Computed values

triclinic C9H6FNO3Se (space group P-1) was studied in PBEsol+D3, where its energy of formation equals 0.0 eV/atom.
Within LDA, trigonal Mg2TaS3 (space group P-3m1) is found to have an energy of formation of -1.2 eV/atom.
Within PBEsol, trigonal B6P2AsSb3 (space group P3m1) is found to have an energy of formation of 0.2 eV/atom.
Ba2Ga3Al4Ge (space group P-4m2) was studied in PET-MAD-S 1.6 (machine-learned potential), where its energy of formation equals -0.4 eV/atom.
Within rev-vdW-DF2, Ta3W2Mo3 (space group Pmmm) is found to have an energy of formation of -0.1 eV/atom.
Within MS0, BeSn2ZnTe4 (space group C2/m) (remark: doubtful: it includes the strain energy of another functional's geometry) is found to have an energy of formation of -0.1 eV/atom.
tetragonal Ti5Ni4Al (space group P4/mmm) was studied in PBEsol, where its energy of formation equals -0.4 eV/atom.
Within HSE06, Co2Cu3Pt3 (space group Pm) (remark: doubtful: it includes the strain energy of another functional's geometry) is found to have an energy of formation of -0.2 eV/atom.
monoclinic Sb2Ga2SSe5 (space group Cm) was studied in PET-MAD-S 1.6+D3(BJ) (machine-learned potential), where its energy of formation equals -0.4 eV/atom.
Mn2CoPt (space group P4/mmm) was studied in PBEsol, where its energy of formation equals -0.1 eV/atom.
hexagonal Mn2MoN (space group P-6m2) was studied in r2SCAN, where its energy of formation equals 0.0 eV/atom.
monoclinic Li3MgRu4Zn4 (space group Cm) was studied in OFR2 (remark: doubtful: it includes the strain energy of another functional's geometry), where its energy of formation equals 0.1 eV/atom.